First-principles data

SCAN+rVV10 gives Ag2CdGeS3Se (Cm) a computed E_gap of 0.62 eV. HSE06 predicts that In2F3 (C2/m) (under biaxial strain of -0.75% in the (001) plane) has a computed E_gap of 1.97 eV. HSEsol gives Pd2Se3 (R-3m) (under an applied pressure of 2 GPa) a computed E_gap of 0.00 eV. optB88-vdW predicts that IrRh5Al8 (P2/m) has a computed E_gap of 0.00 eV. optB88-vdW predicts that Sc3SnP2 (P6_3/mmc) has a computed E_gap of 0.00 eV. r2SCAN predicts that CsLiFeS2 (Cmme) (two-up, one-down spin sequence) has a computed E_gap of 0.17 eV. SG4 gives BaAg2Pd (Cmcm) (under biaxial strain of +0.8% in the (100) plane) a computed E_gap of 0.00 eV. HSE06 predicts that W2Mn4GeSi (P4/mmm) has a computed E_gap of 0.00 eV.